Within PBEsol+U, arsenic replacing molybdenum in scheelite-type strontium molybdate (1 out of 4) is found to have a theoretical width of the largest electronic gap close to EF of 3.828 eV and a theoretical HOMO-LUMO gap of 0.000 eV.
Within r²SCAN+D4, a neutral Al vacancy (site 2 of 2) in AlB2N3 (Pm) (48-atom cell) is found to have a total magnetic moment per cell of 1 Bohr magnetons and a highest spin moment of any atom of 0.283 Bohr magnetons.
Within N12-SX, rhombohedral BaBiO3 (R-3) is found to have a theoretical band gap of 1.0 eV.
Within HSE06, iron replacing copper in stannite copper zinc germanium sulfide (1 out of 10) (remark: doubtful: it includes the strain energy of another functional's geometry) is found to have a substitution energy of 0.4 eV.
Within HSE06, iron on a lattice site in A7 antimony (1 out of 32) is found to have a DOS within ~0.4 eV of EF of 0.163 states/eV per atom.
Within r2SCAN, cerium replacing lanthanum in SrLaRh5As2 (P4/mmm) (1 out of 4) is found to have a DOS within ~0.4 eV of EF of 0.464 states/eV per atom.
A neutral C interstitial in Ru2Co3NiAl6 (Pmmm) (24-atom cell) was studied in BEEF-vdW, where its DOS within ~0.4 eV of EF equals 0.431 states/eV per atom, its spin polarization near the Fermi level equals 5.86 %, its total magnetic moment per cell equals 1.55 Bohr magnetons and its highest spin moment of any atom equals 0.352 Bohr magnetons.
Within PBEsol, a neutral Ni vacancy in Fe3PtNi4 (Pmmm) (32-atom cell) is found to have a DOS within ~0.4 eV of EF of 0.961 states/eV per atom, a spin polarization near the Fermi level of -46.18 %, a total magnetic moment per cell of 43.77 Bohr magnetons and a highest spin moment of any atom of 2.928 Bohr magnetons.
The (110) face of V3Mo2Ru (P4/mmm) (slab thickness = 8.5 Å) was studied in MS0, where its DOS within ~0.2 eV of EF equals 0.814 states/eV per atom.
Within WC, a neutral silicon vacancy in Ge11Si (Pm) (Si-rich limit, 48-atom supercell) (remark: doubtful: it includes the strain energy of another functional's geometry) is found to have a formation energy E_f of 2.3 eV.
Ag substituting for Ru (site 2 of 3) in Ru3Co6Cu5 (P3m1) (11.1% Ag) was studied in PBEsol (remark: doubtful: the cells may be in different spin or electronic states, so their differences needn't come from the stated change), where its total magnetic moment per cell equals 23.7 Bohr magnetons.
Within HSE12, an ultrathin sheet of Sn3Ge2Se10 (C2/m) (layer number N = 1) is found to have an electron affinity of 5.4 eV.